Simulation summary

According to GGA-PBEsol, WTiGeSi$_{3}$ (P4/mmm, #123) has an enthalpy of formation of -0.43 eV atom⁻¹. At the HSE12s level, ordered Sc$_{0.75}$Al$_{0.25}$N (Cmmm, #65) shows a calculated energy gap of 1.50 eV. At the GGA-PBEsol level, Ti$_{6}$Ru$_{2}$CoNiCu$_{2}$ (I4mm, #107) shows a compression modulus of 183 GPa. According to PET-OMat-S (machine-learned potential), La2Co3Ge (R-3m) has an atomic volume of 17.1 Å3/atom. At the GGA-PBEsol level, CrFeCoSi (F$\bar{4}$3m, #216) shows an atomic volume of 10.8 Å3/atom. According to rev-vdW-DF2, wurtzite beryllium selenide has an atomic volume of 17.2 Å3/atom. According to HSE, CdSbP (C2, #5) has a calculated energy gap of 0.75 eV. According to MACE-MPA-0 (machine-learned potential), BaAgGa$_{3}$ (I4mm, #107) (+2.4% biaxial (001) strain at constant perpendicular cell length) has a frequency of the lowest Γ-point optical mode (negative values denote imaginary frequencies) of 56.99 cm^-1.